Calculated properties

PET-OMat-S (machine-learned potential) run on HfTiZr4Si4 (space group P4/m), +2% isotropic strain within the (001) plane finished: cell volume per atom = 18.6 Å^3/atom
PET-OMAD-S (machine-learned potential) run on Pb3Mg2Sn3S8 (space group Cm) finished: incompressibility = 60 GPa
HSE06 run on NaCaIrH6 (space group P4/nmm) finished: cell volume per atom = 10.6 Å^3/atom
PBEsol run on MoRuCo (space group Amm2), +0.5% isotropic strain within the (001) plane finished: computed band gap = 0.00 eV
PBEsol run on Cd3Hg4Se2Te5 (space group R3m) finished: computed band gap = 0.00 eV
PET-OMat-S+D3(BJ) (machine-learned potential) run on Zr4N4BrClI2 (space group Ama2) finished: cell volume per atom = 22.5 Å^3/atom
mBEEF run on pyrite-type PbO2 (space group Pa-3), +0.5% isotropic strain within the (001) plane finished: energy difference ΔE with respect to the unstrained lattice = 0.276 meV atom⁻¹, half-trace of the in-plane stress tensor (compression negative) = 0.905 GPa
PBEsol run on CsNpCuS3 (space group Cmcm), +2% uniaxial strain parallel to [010] finished: total magnetic moment per atom = 0.50 μ_B/atom